Computed values

LDA run on Lu2NbO8V (I-4m2, No. 119) finished: theoretical energy band gap = 3.4 eV
r²SCAN run on CrMo3B4 (Cm) finished: theoretical energy band gap = 0.0 eV
sX-LDA run on Al2Br3P3Si2 (P31m, No. 157), 2D form, 2-layer stack finished: theoretical energy band gap = 2.7 eV
HSE run on Mg2Rh (P-62m, No. 189) finished: theoretical energy band gap = 0.0 eV
DD-r²SCANH+SOC run on BrFFr3H (C2/m, No. 12) finished: theoretical energy band gap = 4.9 eV
M06-2X run on As2CdCs2Mg (P-4m2, No. 115) finished: theoretical energy band gap = 3.1 eV
HSE run on Hf3Ni2Si4 (C2/m, No. 12) finished: theoretical energy band gap = 0.0 eV
GGA-PBEsol run on Hg2Yb (P6/mmm, No. 191) finished: theoretical energy band gap = 0.0 eV
HISS run on Sr4Sb2N (I4/mmm), (100) surface, 5.0 Å film finished: theoretical energy band gap = 0.0 eV
HSEsol run on AsPRh (P2_1/c, No. 14) finished: theoretical energy band gap = 0.9 eV
HSE run on CuIrRu, film, in (101) orientation,, ~10 Å thick, outermost Cu replaced by Rh finished: theoretical energy band gap = 0.0 eV
optB86b-vdW run on magnesium iodide (P3m1, No. 156), 2D form, 1L nanosheet finished: theoretical energy band gap = 3.7 eV
GGA-PBEsol run on MgRhRuSi(110) slab (F-43m, No. 216), 12.6 Å slab finished: theoretical energy band gap = 0.0 eV
r²SCAN+rVV10 run on C5MoTa2Zr2(010) slab (Imm2, No. 44), 4.5 Å slab finished: theoretical energy band gap = 0.0 eV
LDA run on ordered Mg0.5Zn0.5Ag (P4/mmm, No. 123) finished: theoretical energy band gap = 0.0 eV
r²SCAN run on CuIn4Pd5(110) slab (P4/mmm, No. 123), 4.5 Å slab finished: theoretical energy band gap = 0.0 eV
mBEEF run on Al6IrSi2(10-10) slab (P-62m, No. 189), 11.5 Å slab finished: theoretical energy band gap = 0.0 eV
r²SCAN run on MoV4(0001) slab (R-3m, No. 166), 4.3 Å slab finished: theoretical energy band gap = 0.0 eV
HSE12s run on Au3Cu (Pmmn, No. 59) finished: theoretical energy band gap = 0.0 eV; vs measured: Au3Cu (ordered L1_2, Pm-3m): band gap 0 eV (metallic, no gap)
HSE run on BaPtNiAl5 (Imm2), (010) surface, 14.4 Å film finished: theoretical energy band gap = 0.0 eV
HSE run on Au3In2Sb(010) slab (Cmcm, No. 63), 7.4 Å slab finished: theoretical energy band gap = 0.0 eV
LDA run on As2Sb2Te3 (C2/m) finished: theoretical energy band gap = 0.0 eV
HSE run on In2LaPd(001) slab (Cmcm, No. 63), 7.5 Å slab finished: theoretical energy band gap = 0.0 eV
GGA-PBEsol run on Ag2Cl6Zr(0001) slab (R-3, No. 148), 17.5 Å slab finished: theoretical energy band gap = 2.2 eV
r²SCAN+D4 run on AlCdSbSe(11-20) slab (R3m, No. 160), 15.2 Å slab finished: theoretical energy band gap = 1.4 eV
r²SCAN run on BiO3Sc (P2_1/c, No. 14) finished: theoretical energy band gap = 3.2 eV
optB88-vdW run on BaCdO2 (Pnma), (001) surface, 11.9 Å film finished: theoretical energy band gap = 1.4 eV
SOGGA run on CaCuSn(100) slab (P4/nmm, No. 129), 11.1 Å slab finished: theoretical energy band gap = 0.0 eV
HSEsol run on AlNbO7Sc2(010) slab (Cm, No. 8), 8.9 Å slab finished: theoretical energy band gap = 5.4 eV
HSEsol run on MnMoTa2(110) slab (P4/mmm, No. 123), 4.4 Å slab finished: theoretical energy band gap = 0.0 eV
HSE run on BiInO2, film, in (10-10) orientation,, slab thickness of about 9 Å, indexed in the ordered cell, Bi atoms nearest the surface replaced with As finished: theoretical energy band gap = 0.0 eV
LDA run on CuInNi2 (I-4m2, No. 119) finished: theoretical energy band gap = 0.0 eV